Calculated properties

formula & case & theory & remark & result \\
\hline
bare silicon (001) surface with a 2×1 reconstruction & band of the scissor of SiH2 bonded to Cl and Ge (one mode per cell) at the reacting site after the step SiH3Cl(g) → SiH2Cl* + H* (at neighbouring atoms of two dimers in one row (bare Si and bare Ge)), cell covering 2.4 square nanometres & PBEsol & not checked against measurements; the product may have lower forms & IR intensity per cell with the field normal to the surface 20 km/mol \\
a-SiO2 surface at a coverage of 4.1 OH/nm² & band of the Si-O stretch of OH bonded to Si (mixed with the bend of OH bonded to Si; the highest in wavenumber of 3 such; one mode per cell) at the reacting site after the step O-SiHCl2* + H2O → O-SiHCl(OH)* + HCl (earlier: SiHCl3 binds at O-H and loses Cl as HCl), cell covering 1.5 square nanometres & PBEsol & not checked against measurements; one small patch, and a learned potential made the glass; the product may have lower forms; rough, from few k-points & infrared band strength per cell, summed over the two in-plane axes 110 km/mol \\